First-principles data

Be15SiB2C6 [Imm2, #44] by diffusion Monte Carlo on cohesion (with LDA's fixed nodes, against r2SCAN) → DMC correction to the cohesive energy -0.32 eV/atom
Mn4NiCu4 [I4/mmm] by r2SCAN meta-GGA → mass density 7.76 g/cm³, cohesive energy 3.72 eV/atom, electronic DOS g(EF) 0.472 per eV per atom
Na6Cd2O8 [P-6m2, #187], (10-10)-oriented surface by r2SCAN+rVV10 (remark: may be polar) → surface energy γ 0.92 J m-2
TiBO3 [C2/c, #15] by r2SCAN meta-GGA → net magnetic moment μ 0.20 μB per atom
Y2MoO7 (yttrium molybdenum oxide) [Immm, #71] by r2SCAN+rVV10 → net magnetic moment μ 0.00 μB per atom
In2WO3 (indium tungsten oxide) [P-1, #2], no spin by r2SCAN meta-GGA → mass density 7.19 g/cm³, cohesive energy 5.07 eV/atom, electronic DOS g(EF) 0.085 per eV per atom
ZrAlBeBO6 [P-1, #2] by r2SCAN meta-GGA → G-modulus 144 GPa, Young modulus 357 GPa
Ni9Ge (nickel germanide) [P4/mmm, #123] by r2SCAN meta-GGA (remark: the magnetic order is undecided) → net magnetic moment μ 0.00 μB per atom